Calculated properties

[DFT (r2SCAN)] In6GaP7 [R3m]: calculated smallest direct gap = 0.854 eV
[DD-r2SCANH] CsYTe₂ [P6₃/mmc, #194]: calculated smallest direct gap = 3.208 eV
[M06] Na2GaAlO4 [I-4]: calculated smallest direct gap = 6.240 eV
[DSH] Ba₃Sb₂O₈ [R3̄m, #166], +1.2% biaxial strain in the (0001) plane: calculated smallest direct gap = 6.441 eV